Computed values

Calculations on InSiTe3 (space group P-31m) with r2SCAN+rVV10 yield a density ρ of 5.58 g/cm3, an E_compound − E_competing phases of -40 meV per atom and an E_coh of 3.29 eV per atom.
Calculations on Dy2MnSbO7 (space group Imma) (element: Mn) with PBEsol+U+V yield a mean Hubbard parameter U from linear-response calculations of 7.34 eV, a linear-response inter-site V averaged over the ligands of 1.06 eV and a PBEsol+U+V d-orbital weight at the VBM of 19 %.
Calculations on K2MgHfO4 (space group P2/m) with G0W0 with spin-orbit coupling yield a calculated bandgap energy of 6.3 eV.
Calculations on InAl2N3 (space group Cmc2_1) with G₀W₀@r2SCAN yield a calculated direct–fundamental quasiparticle gap difference (G₀W₀, electron–hole interaction neglected) of 0.00 eV.
Calculations on Sc24In7GaS48 (space group R3) with r2SCANh yield a magnetic moment of 0.0 μB/atom.
Calculations on a (110) slab of Bi2MoO6 (space group C2/m) with r2SCAN+rVV10 (remark: about 1.1 eV more on a face of like energy; the crystal distorts in a learned potential) yield a χ (semilocal DFT) of 4.31 eV and a semilocal IP of 6.07 eV.
With r2SCAN, against HSE06's band edges, we obtain for O(i) in CaGeO3 perovskite (space group Pnma) a donor depth below Ec of 2.88 eV, an acceptor CTL w.r.t. VBM of 3.75 eV and a depth ΔE of the deepest defect level from the closer of Ec and Ev of 1.00 eV.
Calculations on a (01-12) slab of V3Ru4Si (space group R-3m) with r²SCAN yield a WF of 3.7 eV.